Calculated properties

Within RPBE on r²SCAN+rVV10 geometries, single Ga atom on free-standing graphene with a C monovacancy whose 3 edge atoms are substituted by N (remark: not checked against measurements; leaving the opening costs more) is found to have an out-of-plane migration barrier through the layer from the landing site of 3.59 eV. Within r²SCAN+rVV10, one Hf atom on free-standing graphene with a 21.8° tilt boundary of pentagons and heptagons (remark: not checked against measurements; assumes that the spin changes freely) is found to have an out-of-plane migration barrier through the layer from the landing site of 4.46 eV. one Ag atom on free-standing monolayer h-BN with a single B vacancy, at 2% biaxial tension was studied in rev-vdW-DF2 on r²SCAN+rVV10 geometries (remark: not checked against measurements; assumes that the spin changes freely; leaving the opening costs more), where its out-of-plane migration barrier through the layer from the landing site equals 1.06 eV. Pb single atom on pristine 1H-phase WSe2 monolayer, free-standing was studied in HSE06+rVV10 on r²SCAN+rVV10 geometries (remark: not checked against measurements; assumes that the spin changes freely), where its out-of-plane migration barrier through the layer from the landing site equals 6.09 eV. Within r²SCAN+rVV10, one Pb atom on a substrate-free 1H-MoSe2 single layer with an isolated Se vacancy in the upper atomic plane of Se (remark: not checked against measurements) is found to have an out-of-plane diffusion barrier across the sheet from the top side, from the landing site of 6.55 eV and a through-sheet diffusion barrier from below, starting at the landing site of 4.44 eV. one Li atom on a substrate-free 1H-MoS2 single layer with an isolated S vacancy in the upper atomic plane of S was studied in r²SCAN+rVV10 (remark: not checked against measurements; assumes that the spin changes freely), where its out-of-plane diffusion barrier across the sheet from the top side, from the landing site equals 4.92 eV and its through-sheet diffusion barrier from below, starting at the landing site equals 4.85 eV. Within RPBE on r²SCAN+rVV10 geometries, one titanium atom on an unsupported 1H-MoS2 monolayer with two neighbouring columns of sulfur removed (remark: not checked against measurements; leaving the opening costs more) is found to have an out-of-plane migration barrier through the layer from the landing site of 1.89 eV. Within r²SCAN+rVV10, one Sb atom on free-standing monolayer 1H-WS2 with two S vacancies, one in each face and as close as they can be (remark: not checked against measurements) is found to have an out-of-plane migration barrier through the layer from the landing site of 4.37 eV. Na single atom + 21.8° 5/7 tilt GB (N-N bonds) in free-standing h-BN monolayer was studied in HSE06+rVV10 on r²SCAN+rVV10 geometries (remark: not checked against measurements), where its out-of-plane diffusion barrier across the sheet from the top side, from the landing site equals 5.74 eV and its through-sheet diffusion barrier from below, starting at the landing site equals 5.73 eV. Within HSE06+rVV10 on r²SCAN+rVV10 geometries, individual Cs atom on a free-standing 1H-MoS2 monolayer in which O occupies one S site of the upper S plane (remark: not checked against measurements) is found to have an out-of-plane diffusion barrier across the sheet from the top side, from the landing site of 12.54 eV and a through-sheet diffusion barrier from below, starting at the landing site of 12.04 eV. single Bi atom on free-standing ML 1H-WS2 with an in-plane S divacancy, both vacancies in the top face at adjacent sites was studied in RPBE on r²SCAN+rVV10 geometries (remark: not checked against measurements), where its out-of-plane diffusion barrier across the sheet from the top side, from the landing site equals 7.87 eV and its through-sheet diffusion barrier from below, starting at the landing site equals 5.93 eV. Within RPBE on r²SCAN+rVV10 geometries, single Ca atom on free-standing graphene with a C monovacancy whose 3 edge atoms are substituted by N (remark: not checked against measurements) is found to have an out-of-plane migration barrier through the layer from the landing site of 4.76 eV. one Mg atom on free-standing monolayer h-BN with a 21.8° tilt boundary of pentagons and heptagons, with N-N bonds was studied in r²SCAN+rVV10 (remark: not checked against measurements; the highest hop lies on one face, not in the crossing), where its out-of-plane diffusion barrier across the sheet from the top side, from the landing site equals 1.72 eV and its through-sheet diffusion barrier from below, starting at the landing site equals 2.05 eV. single In adatom on free-standing pristine graphene was studied in HSE06+rVV10 on r²SCAN+rVV10 geometries (remark: not checked against measurements), where its out-of-plane migration barrier through the layer from the landing site equals 12.29 eV. Within r²SCAN+rVV10, single Hf atom on freestanding monolayer 1H-WS2 with one W and three adjacent S atoms removed from the upper face (remark: not checked against measurements; the atom falls into the opening, which then holds it; a hop in from further out wasn't calculated; leaving the opening costs more) is found to have an out-of-plane diffusion barrier across the sheet from the top side, from the landing site of 0.00 eV and a through-sheet diffusion barrier from below, starting at the landing site of 0.00 eV. one Au atom on a substrate-free 1H-MoTe2 single layer with an isolated Te vacancy in the upper atomic plane of Te was studied in HSE06+rVV10 on r²SCAN+rVV10 geometries (remark: not checked against measurements; from below, a trap on the path costs more to leave), where its out-of-plane diffusion barrier across the sheet from the top side, from the landing site equals 2.84 eV and its through-sheet diffusion barrier from below, starting at the landing site equals 0.10 eV. single Cs adatom on a free-standing pristine GaS monolayer was studied in HSE06+rVV10 on r²SCAN+rVV10 geometries (remark: not checked against measurements), where its out-of-plane migration barrier through the layer from the landing site equals 5.86 eV. Within rev-vdW-DF2 on r²SCAN+rVV10 geometries, Zr adatom on free-standing graphene with a 21.8° tilt grain boundary of pentagon-heptagon pairs (remark: not checked against measurements) is found to have an out-of-plane migration barrier through the layer from the landing site of 4.98 eV. Within rev-vdW-DF2 on r²SCAN+rVV10 geometries, one Re atom on free-standing pristine monolayer 1T-TiS2 (remark: not checked against measurements; a trap on the path costs more to leave) is found to have an out-of-plane migration barrier through the layer from the landing site of 0.72 eV. Within r²SCAN+rVV10, lone Au atom on a substrate-free pristine hexagonal bilayer SiO2 membrane (remark: not checked against measurements; a trap on the path costs more to leave) is found to have an out-of-plane migration barrier through the layer from the landing site of 0.48 eV. one Pt atom on free-standing monolayer InSe with one Se vacancy in the upper face was studied in HSE06+rVV10 on r²SCAN+rVV10 geometries (remark: not checked against measurements; a trap on the path costs more to leave; from below, a trap on the path costs more to leave), where its out-of-plane diffusion barrier across the sheet from the top side, from the landing site equals 2.06 eV and its through-sheet diffusion barrier from below, starting at the landing site equals 0.44 eV. Within rev-vdW-DF2 on r²SCAN+rVV10 geometries, one Na atom on free-standing graphene with a 21.8° tilt boundary of pentagons and heptagons (remark: not checked against measurements) is found to have an out-of-plane migration barrier through the layer from the landing site of 9.64 eV. Within r²SCAN+rVV10 on rev-vdW-DF2 geometries, one Fe atom on free-standing monolayer 1H-NbS2 with one S vacancy in the upper face (remark: not checked against measurements; a trap on the path costs more to leave; assumes that the spin changes freely; noisy, as this method makes the sheet falsely magnetic) is found to have an out-of-plane diffusion barrier across the sheet from the top side, from the landing site of 1.99 eV and a through-sheet diffusion barrier from below, starting at the landing site of 2.31 eV. Y single atom on pristine 1H-phase MoSe2 monolayer, free-standing was studied in r²SCAN+rVV10 (remark: not checked against measurements; assumes that the spin changes freely), where its out-of-plane migration barrier through the layer from the landing site equals 1.80 eV.